Computed values

Lu2ZnSi2 [Immm]
functional: HSEsol+SOC
density of states within about 0.2 eV of the Fermi level: 0.473 states/eV per atom

IrAu3 [Pm-3m]
functional: LDA
density of states within about 0.2 eV of the Fermi level: 0.718 states/eV per atom
mean Fermi velocity: 3.888 10⁵ m/s
shear modulus (Hill average): 41.34 GPa
Young's modulus (Hill average): 117.4 GPa
elastic constant C11: 264.5 GPa
elastic constant C12: 233.4 GPa